Crystal & Case & Method & net atomic charge of bismuth from intrinsic atomic orbitals [e] & Intrinsic atomic orbital charge on the hydrogen sulfate ligand [e] & Mean net charge per inner-sphere water molecule in the intrinsic atomic orbital basis [e] & Charge of the most positive hydrogen atom in the intrinsic atomic orbital basis [e] \\
\hline
aqueous [Bi(HSO4)(H2O)7]²⁺ & dodecahedral, singlet, ligand bound by 1 sulfuryl O, protonated at sulfuryl O; ligand, in any protonation state: sulfate & ωB97M-V/SMD//B3LYP-D4 with no outer waters & 1.85 & -0.84 & 0.14 & 0.440 \\